crystal & symmetry & system & functional & remark & result & experiment \\
\hline
Au (111) surface & #229 & 8.6 Å film & PBE+D3(BJ) & doubtful: it includes the strain energy of another functional's geometry & surface energy 1.5 J/m² & Au (Fm-3m): mean surface energy 1.4 J/m² (solid-vapor) \\
ZrNbSn4S6Se6 & P3m1 & - & PET-OMAD-S (machine-learned potential) & doubtful: it includes the strain energy of another functional's geometry & ΔE_f -0.6 eV atom⁻¹ & - \\
GaSe & P63/mmc & (11-20) surface, 7.7 Å film & AM05 & doubtful: it includes the strain energy of another functional's geometry & surface energy 0.2 J/m² & - \\
HfTiO4 & Pmc21 & Ta substituting for Hf, 1 in 4 & GGA-PBEsol & doubtful: the moment doesn't fit the electron count, so bands are partly filled on this k-mesh & total spin moment per cell 0.777 μB; largest atomic spin magnetic moment 0.192 μB & - \\